Calculated properties

formula & method & remark & Δ$_r$H(298 K) [eV] \\
\hline
reaction MoO2Br2(g) + H2O(g) → Mo(s) + 3/2 O2(g) + 2 HBr(g) & CCSD(T) with measured sublimation enthalpies & - & 7.13 \\
reaction Ru(CH3)Cp(CO)2(g) + 6 HCOOH(g) → Ru(s) + 14 CO(g) + 10 H2(g) & ωB97M-V with measured sublimation enthalpies & this method missed its lab check & 9.75 \\